DFT results

Compound, System, Theory, Remark, Result
the aqueous cleavage of the Si-O bond of SiF3-OSiF3 (a cluster model of SiO2) by HF2⁻, "3 further explicit waters, etchant at 1 mol/L, associative path", ωB97M-V/SMD//B3LYP-D4, this method missed its lab check, "Gibbs energy of the fourth transition state relative to the separated reactants (Si-F forms and H transfer, 25 °C) -33.5 kJ/mol; free energy ΔG of the fourth reaction intermediate referenced to infinitely separated reactants (adduct, 25 °C) -61.1 kJ/mol; Gibbs energy of the fifth transition state relative to the separated reactants (Si-O breaks and H transfer, 25 °C) -47.8 kJ/mol; relative Gibbs energy of the post-reaction complex (25 °C, separated reactants as zero) -74.8 kJ/mol"
adsorbed Mo(CO)₆ on Mo(111), -, detailed balance with unit sticking on optB88-vdW//rev-vdW-DF2, the same calculation in rev-vdW-DF2 missed its lab check on binding energies, log10 of the desorption rate constant in s⁻¹ at 200 °C -24.3; log10 of the desorption rate constant in s⁻¹ at 300 °C -16.6; log10 of the desorption rate constant in s⁻¹ at 400 °C -11.2